- La2SiH2 in P-3m1: r²SCAN enthalpy of formation -0.63 eV per atom
- ferroelectric LiNbO3 in R3c: r²SCAN DOS effective mass of electrons mde 7.94 m_0, electron effective mass in the lightest direction 1.23 m_0, electron effective mass in the heaviest direction 1.90 m_0, splitting between the lowest and next conduction bands at the conduction band minimum 0.52 eV, density of states effective mass of holes mdh 8.77 m_0, smallest principal effective mass of holes 3.24 m_0
- scandium iridium boride (ScIr3B2) in P6/mmm: r²SCAN avg. imaginary dielectric constant from band-to-band transitions (800–2500 nm) 13.5, mean absorption cross section per unit volume of a small sphere in water at wavelengths from 700 to 1350 nm 3.7 μm² per μm³, mean absorption cross section per unit volume of a small sphere in water at wavelengths from 400 to 700 nm 10.4 μm² per μm³
- tetragonal CsAuCl3 perovskite in I4/mmm: rev-vdW-DF2 volumetric mass density 4.88 g/cm3, formation energy with respect to competing phases -22 meV atom⁻¹
- potassium cobalt hydride (K2CoH5) in P4/mmm: r²SCAN volumetric mass density 2.10 g/cm3, cohesive energy (E_coh) 2.48 eV per atom
- BaOs4P4H in Amm2, no spin: r²SCAN enthalpy of formation -0.45 eV per atom
- ε-dititanium nitride: r²SCAN electron-phonon resistivity at 300 K 23.1 uOhm cm
- rubidium cobalt arsenide (RbCo2As2) in I4/mmm: PBEsol lowest principal resistivity ρ_min at 300 K (phonon scattering only) 16.89 uOhm cm, ρ_max/ρ_min over crystal directions 4.88, phonon contribution to the electrical resistivity at 77 K (Ziman formula) 3.61 uOhm cm, temperature coefficient of resistivity (TCR) due to electron-phonon scattering at 300 K 0.364 % per K, electron mean free time in the Drude model at 300 K 21.7 fs, plasma frequency (PBEsol) 3.13 eV
- ordered In0.5Ga0.5Te in Pm: a calculation of effective masses (r2SCAN on HSE06+D3's structure, without spin-orbit coupling) average hole effective mass 0.23 m_0, DOS effective mass of electrons mde 0.47 m_0, electron effective mass in the lightest direction 0.22 m_0, electron effective mass in the heaviest direction 0.35 m_0, splitting between the lowest and next conduction bands at the conduction band minimum 0.03 eV, density of states effective mass of holes mdh 0.37 m_0
- Sr-Ca compound Sr2Ca in Pnma: HSE06 net magnetization 0.00 μB per atom
- lead bismuth niobium oxide (Pb2BiNbO6) in R3: HSE06 (remark: without LO-TO splitting) top zone-centre optical mode 784 cm^-1
- Li-Mg-In compound LiMgIn in I4mm: r2SCAN, from the optical spectrum intraband plasma frequency 6.44 eV
- Ge2ClF3 in C2221: r2SCAN+rVV10 enthalpy of formation -1.85 eV per atom
- KVOBr2 in P4/mmm: r2SCAN+rVV10 (remark: the magnetic order is undecided) maximum atomic magnetic moment μ_max 1.50 μ_B, volume magnetization μ0M 0.22 T, Fermi-level spin polarization magnitude 100 %, ferromagnetic stabilization energy relative to the lowest competing magnetic order 0.0 meV per magnetic atom
- sodium cadmium oxide (Na2CdO2) in Pbcn: r²SCAN enthalpy of formation -1.34 eV per atom
- Ba-In-Pb compound BaIn2Pb2 in I4/mmm: PBEsol volumetric mass density 7.91 g/cm3, density of states at the Fermi level 0.39 per eV per atom